With DFT (LDA), we obtain for Y-doped wurtzite AlN with Y on 25% of cation sites, filling adjacent (0001) planes one after another (stress-free, Al36Y12N48 cell, uniform polarization reversal through the layered hexagonal structure) a spontaneous polarization Ps (half the switched charge along c) of 121.2 μC cm⁻².
Calculations on wurtzite Al0.67Sc0.33N co-doped with Zn on 2.08% of cation sites and O on 2.08% of anion sites (stress-free, one quasi-random Al31Sc16ZnN47O cell, uniform polarization reversal through the layered hexagonal structure) with DFT (LDA) yield a spontaneous polarization Ps (half the switched charge along c) of 105.6 μC cm⁻².